We ran DFT (r2SCAN) on an O atom (bonded to 1 In and 2 Ga; 3.32 Å from the defect) at an O vacancy (charge 0; the missing O was bonded to 3 In and 1 Ga; nearest metals In at 2.0 Å, Ga at 2.0 Å, In at 2.2 Å, In at 2.5 Å and Zn at 3.5 Å) in low-density a-InGaZnO4 (ρ = 4.75 g/cm³) (remark: such values missed their lab check; a learned potential made the glass) and found that its quadrupole coupling C_Q of ¹⁷O is 4.21 MHz and its field-gradient asymmetry η is 0.44.